DFT results

With GGA-PBEsol, we obtain for In2ScN3 (space group P3m1) a bulk modulus B0 of 139 GPa.